r2SCAN meta-GGA gives AuGaSTe (I212121, no. 24) (with the lattice vectors of AgGaSTe) a lowest zone-centre optic mode frequency (negative when imaginary) of -49.08 cm^-1.
rVV10 predicts that CdSn3O4 (Pmm2, no. 25) (with the lattice vectors of MgSn3O4) has a lowest zone-centre optic mode frequency (negative when imaginary) of 63.48 cm^-1.
DFT-LDA predicts that In2Al2P3As (R3m, no. 160) has a lowest zone-centre optic mode frequency (negative when imaginary) of 40.24 cm^-1.
DFT (PBEsol) gives La4Al3GaO12 (P-1, no. 2) a lowest zone-centre optic mode frequency (negative when imaginary) of 14.68 cm^-1, a relative permittivity ε_r (electronic contribution, averaged over directions) of 4.831 and a n_avg (long-wavelength limit, mean over directions) of 2.198.
MACE-MPA-0 (machine-learned potential) gives LaPtCuGa (R3m) a lowest zone-centre optic mode frequency (negative when imaginary) of 58.82 cm^-1.
r2SCAN meta-GGA predicts that KHg2GaTe4 (I-42m, no. 121) has a lowest zone-centre optic mode frequency (negative when imaginary) of -30.46 cm^-1.
r2SCAN meta-GGA gives Bi2O2S (bismuth oxysulfide) (P-3m1, no. 164) (+2% isotropic strain within the (0001) plane) a lowest zone-centre optic mode frequency (negative when imaginary) of 61.76 cm^-1.
DFT-LDA predicts that RbIn2 (Imma, no. 74) has a lowest zone-centre optic mode frequency (negative when imaginary) of 54.81 cm^-1.
SevenNet-0 (machine-learned potential) predicts that IrPS (P213, no. 198) has a lowest zone-centre optic mode frequency (negative when imaginary) of 71.76 cm^-1.
DFT (PBEsol) predicts that SrAlZn2Ga (Imm2, no. 44) has a lowest zone-centre optic mode frequency (negative when imaginary) of 90.24 cm^-1, a total EPC strength λ of 0.356 and an electron MFP at 300 K of 10.95 nm.
BLYP+D3 predicts that Hg3Ga3Te2SeI3 (P31m) has a lowest zone-centre optic mode frequency (negative when imaginary) of 20.87 cm^-1.
MACE-MPA-0 (machine-learned potential) predicts that YPdZnGe2 (I-4m2, no. 119) has a lowest zone-centre optic mode frequency (negative when imaginary) of 38.03 cm^-1.